Simulation summary

According to HSE06 hybrid DFT, monoclinic La₈Ga₂Ti₂O₁₉ (Pm) has a net moment of 0.00 μB/atom.

According to r²SCAN+rVV10, rhombohedral InSiTe₃ (R3̄) has a net moment of 0.00 μB/atom.

According to r²SCAN+U, Fe2AlSb3O12 (Cmmm) has a net moment of 0.00 μB/atom.

At the r2SCAN meta-GGA level, CoNi4Be8 (C2/m) shows a net moment of 0.00 μB/atom.

According to HSE06 hybrid DFT, cubic Ra₂Pb (Fm3̄m) has a net moment of 0.00 μB/atom.

At the r²SCAN+rVV10 level, cubic Sc₃Se₄ (Pm3̄m) shows a net moment of 0.00 μB/atom.

According to vdW-DF3-opt2, rhombohedral GeAs₄ (R3̄m) has a net moment of 0.00 μB/atom.

At the r²SCANh level, tetragonal PbBiZrNbO₇ (P4₁) shows a net moment of 0.00 μB/atom.

At the r2SCAN meta-GGA level, CuGe2 (Fm-3m) shows a net moment of 0.00 μB/atom.

According to r2SCAN meta-GGA, orthorhombic CsHgSbTe₃ (Pbca) has a net moment of 0.00 μB/atom.

According to r²SCANh, rhombohedral CdTa₂O₆ (R3) has a net moment of 0.00 μB/atom.

According to r2SCAN meta-GGA, monoclinic LiAgCdSnSe₂S₂ (C2) has a net moment of 0.00 μB/atom.

At the r2SCAN meta-GGA level, orthorhombic BeScAlTiO₆ (P2₁2₁2₁) shows a net moment of 0.00 μB/atom.

According to HSEsol, TlPbMn2SeBr5 (Amm2) has a net moment of 0.00 μB/atom.

According to r²SCAN+U+rVV10, tetragonal CuTeCl₅ (P4/n) has a net moment of 0.00 μB/atom.

At the r2SCAN meta-GGA level, Ti5MoB4C2N2 (R-3m) shows a net moment of 0.00 μB/atom.

At the r2SCAN meta-GGA level, monoclinic Mg₃In₂GaAs₃Se₃ (Pm) shows a net moment of 0.00 μB/atom.

According to GGA-PBEsol, orthorhombic Hf₃ZrB₄N (Pmmm) has a net moment of 0.00 μB/atom.

According to r²SCANh, Cu2SnSiSe4 (P3121) has a net moment of 0.00 μB/atom.

At the r2SCAN meta-GGA level, cubic ScMnFeAl (F4̄3m) shows a net moment of 0.75 μB/atom.

According to r2SCAN meta-GGA, orthorhombic NdCrB₄ (Pbam) (remark: 4f moments left out) has a net moment of 0.00 μB/atom.

At the r2SCAN meta-GGA level, cubic Ni₃GaH (Pm3̄m) shows a net moment of 0.00 μB/atom.

According to r²SCAN+rVV10, tetragonal Mg₄Cu₃AgSb₄ (I4̄c2) has a net moment of 0.00 μB/atom.

According to r²SCAN+U, Mg4NiO5 (P63/mmc) (remark: the magnetic order is undecided) has a net moment of 0.20 μB/atom.

According to r2SCAN meta-GGA, Cu3Au-type Pd₃Sn has a net moment of 0.00 μB/atom.

According to HSE06 hybrid DFT, orthorhombic ZnInGaO₄ (Imma) has a net moment of 0.00 μB/atom.

According to r²SCAN+U, monoclinic LaCuO₃ (C2/m) (remark: the magnetic order is undecided) has a net moment of 0.10 μB/atom.

At the r2SCAN meta-GGA level, cubic FePtP₆ (Pn3̄) shows a net moment of 0.00 μB/atom.

At the GGA-PBEsol level, tetragonal Zr₂N (I4₁/amd) shows a net moment of 0.00 μB/atom.

At the HSE06 hybrid DFT level, cubic LiPaTcBi (F4̄3m) shows a net moment of 0.00 μB/atom.

At the r²SCAN+rVV10 level, LaBiSb (I4/mmm) shows a net moment of 0.00 μB/atom.

At the r2SCAN meta-GGA level, orthorhombic GdMn₂O₅ (Pbam) shows a net moment of 0.00 μB/atom.